First-principles data

According to r2SCAN+rVV10, a bromine atom occupying a selenium lattice site in Ge4SeS3 [P-1, no. 2] (chemically ordered alloy) has a bromine Bader net charge at a total defect charge of +1 of -0.50 e and a bromine Bader net charge at a total defect charge of 0 of -0.52 e.

At the r2SCAN level, Br on O's site in MgAl2O4 spinel [Fd-3m] shows a bromine Bader net charge at a total defect charge of +2 of -0.63 e and a bromine Bader net charge at a total defect charge of +1 of -0.87 e.